First-principles data

Cu2MnGeSe4 (space group I-42m), Ag substituting for Cu, 1 in 8 by r2SCAN → electronic density of states near the Fermi level (within about 0.4 eV) 0.120 states/eV per atom, spin polarization ratio near the Fermi energy 15.63 %, net spin magnetization integrated over the cell 19.9 μ_B, maximum local spin moment 4.275 μ_B
Co<sub>2</sub>TiP<sub>2</sub> (space group P-3m1, trigonal) by vdW-DF2 → electronic density of states near the Fermi level (within about 0.4 eV) 0.853 states/eV per atom
YRu4P12 (space group Im-3) by r2SCAN → electronic density of states near the Fermi level (within about 0.4 eV) 0.185 states/eV per atom
Fe<sub>4</sub>MnCuO<sub>8</sub> (space group F-43m, cubic), neutral Cu antisite on the Fe site, 28-atom cell by PBEsol → electronic density of states near the Fermi level (within about 0.4 eV) 0.795 states/eV per atom, spin polarization ratio near the Fermi energy -56.35 %, net spin magnetization integrated over the cell 17.86 μ_B, maximum local spin moment 3.453 μ_B
SnV<sub>2</sub>Ti (space group P4<sub>2</sub>/mmc, tetragonal) by r2SCAN+D3(BJ)+SOC → electronic density of states near the Fermi level (within about 0.4 eV) 1.334 states/eV per atom
MgYCu (space group P-62m) by r2SCAN → electronic density of states near the Fermi level (within about 0.4 eV) 0.796 states/eV per atom, G<sub>Hill</sub> 22.82 GPa, Hill-averaged Young's modulus 61.11 GPa, elastic modulus C<sub>11</sub> 88.65 GPa, elastic modulus C<sub>12</sub> 43.50 GPa, elastic modulus C<sub>13</sub> 57.30 GPa
TaCo3 (space group P63/mmc), Rh substituting for Co, 1 in 18 by r2SCAN → electronic density of states near the Fermi level (within about 0.4 eV) 0.868 states/eV per atom
PtAs (space group P-3m1), Ni substituting for Pt, 1 in 18 by PBEsol → electronic density of states near the Fermi level (within about 0.4 eV) 0.403 states/eV per atom
Sc3AsS2 (space group C2/m) by HSE06 → electronic density of states near the Fermi level (within about 0.4 eV) 0.359 states/eV per atom
LaFeSi2 (space group Cmcm), Al substituting for Si (5-fold site), 1 in 16 by HSE06 → electronic density of states near the Fermi level (within about 0.4 eV) 0.381 states/eV per atom
Mo<sub>2</sub>WZrS<sub>8</sub> (space group P-6m2, hexagonal), Se replacing S (site 1 of 4), 1 in 24 by r2SCAN+D3(BJ) (remark: doubtful: the cells may differ in a second way, such as a distortion that only some of them made, so their differences needn't come from the stated change) → electronic density of states near the Fermi level (within about 0.4 eV) 0.124 states/eV per atom
WPdP<sub>2</sub> (space group P6<sub>3</sub>/mmc, hexagonal) by r2SCAN+SOC → electronic density of states near the Fermi level (within about 0.4 eV) 0.264 states/eV per atom
Fe11Si (space group C2/m), Co substituting for Fe (site 1 of 5), 1 in 33 by optPBE-vdW → electronic density of states near the Fermi level (within about 0.4 eV) 0.910 states/eV per atom, spin polarization ratio near the Fermi energy 2.99 %, net spin magnetization integrated over the cell 72.09 μ_B, maximum local spin moment 2.374 μ_B
Ti3WAl2C2 (space group P3m1), neutral Al-on-C antisite (next to 6 Ti), 32-atom cell by LDA → electronic density of states near the Fermi level (within about 0.4 eV) 0.473 states/eV per atom
Pd<sub>2</sub>BaP (space group I4<sub>1</sub>/amd, tetragonal) by r2SCAN+SOC → electronic density of states near the Fermi level (within about 0.4 eV) 0.362 states/eV per atom
1T-ZrTe<sub>2</sub> (space group P-3m1, trigonal), Ga replacing Zr, 25% Ga by HSE06+D3(BJ) → electronic density of states near the Fermi level (within about 0.4 eV) 0.336 states/eV per atom